Computed values

compound & space group & case & functional & remark & result \\
\hline
rutile GeO$_2$ & - & Sn$_{Ge}$-V$_{Ge}$, at the global minimum of its migration energy profile & r2SCAN meta-GGA & a rival form or path lies close; not checked against measurements & relaxation volume (charge -4, Fermi level at the valence band top) 18.8 Å³; relaxation volume (charge -4, Fermi level at the conduction band bottom) -14.1 Å³ \\
NiSi$_2$ & Fm$\bar{3}$m & vacancy-mediated Ag diffusion, Si-site substitutional–vacancy pair, vacancy also on the Si site & RPBE on r2SCAN geometries & not checked against measurements; an upper bound; activation energies built on it missed their lab check & migration barrier (in all three dimensions) 1.12 eV; top of the highest hop in which the guest moves (above the lowest guest-vacancy pair) 0.82 eV \\
amorphous HfO$_2$ film with W(110) top and bottom electrodes and 6.2 × 10¹⁴ cm⁻² of extra oxygen & - & O atom (bonded to 4 Hf at 2.11 to 2.32 Å; 2.5 Å from the defect's centre; 3.5 Å into the amorphous HfO2 from the electrode's outer plane) at H on O's site (1.3 Å outside the electrode's outer plane) in a stack & r2SCAN meta-GGA & one small model of the interface; the stack has a lower, rebuilt form & Bader charge of O (ground state) -1.35 e; gain of electrons on the atom with a core hole (in the bands within about 1 eV of the Fermi level) 0.00 \\
W at the Ir(111)/TaN(0001) coincidence interface with Ta-terminated WC-type TaN & - & most compressed Ir site substituted (one solute per 1.02 nm²), 16:13 commensurate cells, misorientation 13.9°, TaN strains 2.7% and 2.7% & r2SCAN meta-GGA & not checked against measurements; an idealized interface, with no sites tried inside the TaN & segregation energy from a substitutional site in bulk Ir (negative if bound) 0.34 eV \\
SiO2 on the polar faces of 4H-SiC & - & C atom (bonded to 3 Si at 1.84 to 1.90 Å and 1 Sb at 2.14 Å; bonded to the added Sb; 1.4 Å into the 4H-SiC from the interface at the Si face (0001) of 4H-SiC) at a Si dangling bond (backed by three C) with Sb in place of the Si (charge 0; 0.3 Å into the 4H-SiC from the interface at the Si face (0001) of 4H-SiC) in a stack & PBEsol ΔSCF on HSE06 geometries & atoms' shifts narrowly missed their lab check; one small model of the interface & core-level C 1s binding-energy shift (relative to the mean line inside the 4H-SiC without the defect) -0.04 eV; initial-state part of the C 1s shift (relative to the mean line inside the 4H-SiC without the defect) 0.07 eV; final-state (screening) part of the C 1s shift (relative to the mean line inside the 4H-SiC without the defect) -0.11 eV \\
TaN & P$\bar{6}$m2 & (10$\bar{1}$0) cleavage through a layer of substitutional B on N sites, WC-type structure, 2.95 B per nm² or 1 per 4 primitive cells of the plane, neutral cell, cut between atomic planes 1.70 Å apart, with N outermost on one side and Ta on the other, with B in the crystal before cleaving & r2SCAN meta-GGA & r2SCAN probably overstates the clean faces' magnetism & Bader charge of B -1.33 e; shortest B-Ta distance 2.229 Å; expansion normal to the sheet 0.06 Å \\
polar orthorhombic (Pca21) HfO2 with Be on 3.12% of the cation sites and compensating vacancies on 1.56% of the O sites & - & (111) film at 0% biaxial strain, one quasi-random Hf31BeO63 cell, uniform polarization reversal through the tetragonal structure & r2SCAN+rVV10 & the tetragonal structure is distorted & volume per cation site (at the transition state) 33.10 Å³; calculated band gap (at the transition state) 4.82 eV \\
low-cristobalite SiO$_2$(101) carrying 4.9 single silanol (≡Si–OH) sites per nm² & - & etch step (*O)SiF3 + HCl(g) + H2O(g) → *OH + H2O(g) + SiClF3(g) (HCl breaking the last Si-O back bond, with H2O as the proton's relay; once the site has reacted with 2 HF), 1.63 nm² surface cell & HSE06-D3(BJ)//r2SCAN+rVV10 with a ωB97M-V cluster correction & r2SCAN+rVV10 missed its lab check on barriers; a higher saddle may lie on the way; the saddle covers only a later part of the step; the saddle may be that of another motion & transition-state energy (relative to the separated reactants) 0.05 eV \\